Simulation summary

Calculations on ZrTe3Cl6 (No. 3) with HSE06+D3 yield a computed band gap E_g of 2.05 eV.
With DD-r2SCANH with spin-orbit coupling, we obtain for RbLuO2 (No. 166) a computed band gap E_g of 6.30 eV.